Computed values

compound & system & method & remark & result \\
\hline
Cl substituting for Ir at the Σ5 (310)[001] symmetric tilt grain boundary in CsCl-type IrAl & one solute atom per 0.85 nm² & GGA-PBEsol & not checked against measurements & change in ideal work of separation per segregant atom, Rice-Wang thermodynamic model, segregant at its most favourable site on either fracture surface (negative if embrittling) -3.43 eV \\
amorphous In-Ga-Zn-O (In:Ga:Zn = 2:3:1) & Ga atom (bonded to 6 O at 1.90 to 2.12 Å), quenched structure 2, no defects & LAK on r2SCAN geometries & such values missed their lab check; a learned potential made the glass & ⁷¹Ga C_Q 10.5 MHz \\